Computed values

CoCp2 adsorbed on bare Ge(100), with buckled dimers (p(2×2)), 0.78 intact molecules per nm² | r²SCAN+rVV10 (remark: partly dissociated, with a bond stretched by over 18%; a dense layer's value rather than a lone molecule's) | shortest bond from adsorbate Co to surface Ge: 2.33 Å | shortest bond from adsorbate C to surface Ge: 2.08 Å | largest change in Co-C bond length on adsorption: 1.478 Å | largest change in C-C bond length on adsorption: -0.084 Å | largest change in C-H bond length on adsorption: 0.014 Å